Computed values

the Mn_Ti–V_O defect complex at the 180° (100) domain wall in tetragonal PbTiO3 (a and b fixed to SrTiO3, charge state 0, defect sites at (0.5, 0.5, 0.5) and (0.5, 0.5, 0) in the non-polar parent cell, 65 Å² of wall per defect) was studied in PBEsol on r2SCAN+rVV10 geometries (remark: not checked against measurements; one structure has almost no gap; the defect partly reverses its neighbours; the wall slides freely from some places), where its defect–domain-wall binding energy (positive = attractive) equals 0.084 eV.

Al on the Hf sublattice at the 180° domain boundary on (010) in polar orthorhombic HfO2 (Pca2_1, No. 29) (tetragonal-preserving, in-register wall, +1% biaxial strain normal to the polar direction, q=-1, defect at (0, 0, 0) in non-polar parent coordinates, wall area per defect 53 Å²) was studied in PBEsol on r2SCAN+rVV10 geometries (remark: not checked against measurements; uncorrected for its images' field, which can attract the wall), where its defect–domain-wall binding energy (positive = attractive) equals 0.496 eV and its magnitude of the energy change of the defect from one domain to the other equals 0.000 eV.

a vacancy of O at the head-to-tail 90° domain wall on (011) in polar orthorhombic (Pca21) HfO2 (a twin that exchanges b and c, by the operation (a,c,b), charge 0, defect at (0.25, 0.75, 0.25) of the non-polar parent's cell, O site 3-fold in one domain and 4-fold in the other, one defect per 74 Å² of wall) was studied in LDA on r2SCAN+rVV10 geometries (remark: not checked against measurements; the wall slides freely from some places), where its defect–domain-wall binding energy (positive = attractive) equals 0.231 eV.

phosphorus substituting for nitrogen at the 180-degree domain wall on (21-30) in wurtzite GaN (array of kinks spaced 2.5 cells apart on an IDB*, wall moves as the kinks move, defect of charge 0, wall area 87 Å²/defect) was studied in r2SCAN on r2SCAN+rVV10 geometries (remark: not checked against measurements), where its defect–domain-wall binding energy (positive = attractive) equals 0.032 eV and its magnitude of the energy change of the defect from one domain to the other equals 0.000 eV.

Within LDA on r2SCAN+rVV10 geometries, La on the Hf sublattice at the 180° domain boundary on (010) in polar orthorhombic HfO2 (Pca2_1, No. 29) (with the tetragonal pattern reversed and the polar layers in register, which is locally Pbca, at +1% biaxial strain across the polar axis, charge -1, defect at (0, 0, 0) of the non-polar parent's cell, one defect per 53 Å² of wall) (remark: not checked against measurements; uncorrected for its images' field, which can attract the wall) is found to have a defect–domain-wall binding energy (positive = attractive) of 0.076 eV and a magnitude of the energy change of the defect from one domain to the other of 0.000 eV.

Within PBEsol on r2SCAN+rVV10 geometries, Ce on the Zr sublattice at the 180° domain boundary on (010) in polar orthorhombic ZrO2 (Pca2_1, No. 29) (opposite tetragonal-mode signs in the two domains, no polar-layer offset (locally Pbca), q = 0, defect at nonpolar parent coordinates (0, 0, 0), 54 Å² of DW per defect) (remark: not checked against measurements) is found to have a defect–domain-wall binding energy (positive = attractive) of 0.014 eV and a magnitude of the energy change of the defect from one domain to the other of 0.000 eV.

the Fe_Ti–V_O defect complex at the 180° (100) domain wall in tetragonal BaTiO3 (a and b fixed to SrTiO3, charge state +1, defect sites at (0.5, 0.5, 0.5) and (0.5, 0, 0.5) in the non-polar parent cell, 65 Å² of wall per defect) was studied in LDA on r2SCAN+rVV10 geometries (remark: not checked against measurements; uncorrected for its images' field, which can attract the wall), where its defect–domain-wall binding energy (positive = attractive) equals 0.005 eV and its magnitude of the energy change of the defect from one domain to the other equals 0.000 eV.

Within PBEsol on r2SCAN+rVV10 geometries, substitutional Gd on the Hf site with a paired O vacancy at the 180° domain boundary on the (100) plane in polar Pca2₁ Hf0.5Zr0.5O2 (tetragonal pattern inverted, polar layers in registry, alternating-layer cation order along c, q = +1, defect sites (0, 0, 0) and (0.25, -0.25, 0.25) in the nonpolar reference cell, 3-coordinate O site, 1 complex per 51 Å² of DW) (remark: not checked against measurements; the wall slides freely from some places; uncorrected for its images' field, which can attract the wall) is found to have a defect–domain-wall binding energy (positive = attractive) of 1.238 eV.